Task: estimate the r2SCAN result for AgHf8Ti15O48 (Cm, #8).
Answer: ρ_calc 6.04 g cm⁻³, energy above the convex hull of competing phases 68 meV atom⁻¹ and atomisation energy per atom 6.90 eV/atom

Task: estimate the r2SCAN result for V(Ni) (q = 0) in C15 GdNi2 (under nickel-rich conditions).
Answer: energy of formation 2.04 eV

Q: What does r2SCAN give for the YCoNi (011) surface (Imma, #74)?
A: The H adsorption energy (r2SCAN) is -0.97 eV, the N adsorption energy (r2SCAN) is -1.80 eV and the E_ads(H) − E_ads(N) (r2SCAN) is 0.84 eV.

Task: estimate the r²SCAN+rVV10 result for Sc2RuZn3 (R-3m, #166).
Answer: cell volume per atom 16.0 Å^3/atom

Task: estimate the G0W0 from r²SCAN (with r²SCAN's spin-orbit coupling added) result for BaMg2O3 (Immm).
Answer: computed lowest direct G₀W₀ quasiparticle gap including SOC 5.88 eV and computed G₀W₀+SOC gap difference Eg(direct) − Eg(fundamental) 0.24 eV

Task: estimate the HSE06 result for ordered Ge0.75Si0.25O2 (P3_221, #154).
Answer: cell volume per atom 13.8 Å^3/atom

Task: estimate the r2SCAN result for the VW3 (110) surface (Fm-3m, #225).
Answer: surface energy 3.44 J/m^2

Task: estimate the r2SCAN result for Sc4In2C (I4/mmm, #139) (remark: the magnetic order is undecided).
Answer: largest atomic magnetic moment 0.04 μ_B, μ_0M_s 0.03 T and magnitude of the spin polarisation of the Fermi-level density of states 36 %